Simulation summary

Calculations on an O atom (bonded to 1 In, 1 Ga and 1 Zn at 1.82 to 2.13 Å) (the lower in coupling of 2 such) in amorphous InGaZnO4 of low density (4.75 g/cm³) (defect-free, quenched sample 2) with r²SCAN with semicore states (remark: such values missed their lab check; a learned potential made the glass) yield a C_Q(¹⁷O) of 5.26 MHz.